{"formula": "sodium tantalum oxide NaTaO3", "sg": "No. 161", "case": "(11-20)-oriented surface, 11.0 Å film", "xc": "PBE0@PBE", "conduction band minimum below the vacuum level [eV]": 2.58}
{"formula": "Ga2AlN3", "sg": "P3m1", "case": "(11-20) surface, 4.8 Å film", "xc": "hybrid DFT (HSE06)", "conduction band minimum below the vacuum level [eV]": 3.76}
{"formula": "SnGeO4", "sg": "No. 14", "case": "(001)-oriented surface, 9.8 Å film", "xc": "hybrid DFT (HSE06)", "conduction band minimum below the vacuum level [eV]": 6.44}
{"formula": "molybdenum sulfide MoS2", "case": "neutral Mo vacancy defect (VMo) in a sheet, 36-atom cell", "xc": "hybrid DFT (HSE06)", "conduction band minimum below the vacuum level [eV]": 5.53}
{"formula": "Sn2S3Se", "sg": "No. 26", "case": "two-dimensional (2D) nanosheet, 2 layers", "xc": "PBEsol+D3(BJ)", "remark": "doubtful", "conduction band minimum below the vacuum level [eV]": 5.18}
{"formula": "SnP", "sg": "P-3m1", "case": "(11-20) surface, 4.2 Å film", "xc": "DFT (PBE)", "conduction band minimum below the vacuum level [eV]": 4.44}
{"formula": "Cd2SSe", "sg": "No. 156", "case": "(11-20)-oriented surface, 6.4 Å film", "xc": "DFT (PBE)", "conduction band minimum below the vacuum level [eV]": 4.11}
{"formula": "W4SeS7", "sg": "No. 160", "case": "two-dimensional (2D) nanosheet, 2 layers", "xc": "rev-vdW-DF2", "remark": "doubtful", "conduction band minimum below the vacuum level [eV]": 3.98}
{"formula": "Al4C2Si", "case": "(11-20)-cut slab, about 7 Å thick (on the ordered crystal's own axes)", "xc": "DFT (PBE)", "conduction band minimum below the vacuum level [eV]": 3.84}
{"formula": "Sn2Ge2Se3Te", "sg": "Pm", "case": "sheet, 1 layer", "xc": "DFT (PBEsol)", "remark": "doubtful", "conduction band minimum below the vacuum level [eV]": 3.70}
{"formula": "rutile GeO2", "sg": "P42/mnm", "case": "(001) surface, 10.2 Å film", "xc": "PBE+D3(BJ)", "conduction band minimum below the vacuum level [eV]": 6.50}
{"formula": "KCaCO3F", "sg": "P-6m2", "case": "(11-20) surface, 10.3 Å film", "xc": "DFT (PBE)", "conduction band minimum below the vacuum level [eV]": 1.74}
{"formula": "Bi2MnSe2Te2", "sg": "No. 160", "case": "two-dimensional (2D) nanosheet, 1 layer", "xc": "PBE+D3(BJ)", "remark": "doubtful", "conduction band minimum below the vacuum level [eV]": 4.49}
{"formula": "LiBC5", "sg": "Amm2", "case": "(010) surface, 11.5 Å film", "xc": "RPBE", "conduction band minimum below the vacuum level [eV]": 4.84}
{"formula": "tantalum oxide Ta2O5", "sg": "No. 65", "case": "(010)-oriented surface, 19.5 Å film", "experiment": "Ta2O5 (phase not stated): electron affinity = 3.3 eV", "xc": "vdW-DF-cx", "conduction band minimum below the vacuum level [eV]": 4.62}
{"formula": "tin hydride Sn2H", "case": "two-dimensional (2D) nanosheet, with Cl for the outermost H", "xc": "r2SCAN+rVV10", "conduction band minimum below the vacuum level [eV]": 6.42}
{"formula": "rock-salt AgCl", "sg": "Fm-3m", "case": "(001) surface, 13.6 Å film", "experiment": "AgCl (Fm-3m): electron affinity = 3 eV", "xc": "DFT (r2SCAN)", "conduction band minimum below the vacuum level [eV]": 4.14}
{"formula": "BN", "sg": "No. 187", "case": "two-dimensional (2D) nanosheet, 2 layers", "experiment": "BN (cubic, F-43m): electron affinity = -0.3 eV", "xc": "HSE06@PBE", "remark": "doubtful", "conduction band minimum below the vacuum level [eV]": 0.96}
{"formula": "magnesium telluride MgTe", "case": "(11-20)-cut slab, about 9 Å thick", "xc": "LAK", "conduction band minimum below the vacuum level [eV]": 2.76}
{"formula": "Ga2SeS", "case": "sheet", "xc": "DFT (LDA)", "remark": "doubtful", "conduction band minimum below the vacuum level [eV]": 4.08}
{"formula": "magnesium zinc oxide MgZnO2", "sg": "No. 8", "case": "(010)-oriented surface, 4.9 Å film", "xc": "DFT (LDA)", "conduction band minimum below the vacuum level [eV]": 3.39}
{"formula": "CuPt-ordered In2PAs", "sg": "R3m", "case": "(11-20) surface, 4.2 Å film", "xc": "SCAN", "conduction band minimum below the vacuum level [eV]": 3.53}
{"formula": "trirutile-type TiLi2F6", "case": "(001)-oriented surface, 18.1 Å film", "xc": "DFT (r2SCAN)", "conduction band minimum below the vacuum level [eV]": 3.66}
{"formula": "BiSb3Se6", "case": "neutral Se vacancy defect (VSe) (site 1 of 6) in a sheet, 20-atom cell", "xc": "HSE03", "conduction band minimum below the vacuum level [eV]": 4.52}